Formula	System	Method	Remark	Result
freestanding ZrO2 membrane with (001) faces and 6 cation layers, derived from the polar oIII polymorph (Pca2_1)	polar axis [001], (1×2) surface cell of 53 Å² with 3 × (F⁻ adsorbed on the P+ surface, F substituted for O on the P− surface)	r²SCAN on r²SCAN+rVV10 geometries	not checked against measurements	bulk energy of the parent phase with respect to monoclinic P21/c bulk 50.0 meV per cation; vacuum level (VL) offset of the +P face with respect to the −P face -0.31 eV
freestanding Hf0.5Zr0.5O2 membrane with (011) faces and 8 cation layers, derived from the polar oIII polymorph (Pca2_1)	polar along c, Hf and Zr ordered in alternate layers, after adsorption of 1 H2O on each face of the 37 Å² cell	PBEsol on r²SCAN+rVV10 geometries	not checked against measurements	bulk energy of the parent phase with respect to monoclinic P21/c bulk 55.2 meV per cation
a free-standing (110) film of 6 cation layers cut from tetragonal (P42/nmc) HfO2	indexed on a 3.6 × 3.6 × 5.2 Å cell, with 2 H2O taken up on each face per 26 Å² cell	LDA on r²SCAN+rVV10 geometries	not checked against measurements	bulk energy of the parent phase with respect to monoclinic P21/c bulk 114.6 meV per cation